First-principles data

## the aqueous cleavage of the Si-C bond of Si(NH2)3-CH2SiH3 (a cluster model of SiCN) by F⁻, 3 further explicit waters, etchant at 1 mol/L, associative path
ωB97M-V/SMD//B3LYP-D4 results
remark: this method missed its lab check; the change with temperature is unreliable
Gibbs energy of activation at 80 °C taken as the largest increase from the reactants or any preceding minimum: 155.8 kJ/mol
log10 of the reaction rate per bond in 1/s from the Eyring equation at 80 °C with 1 M etchant: -10.2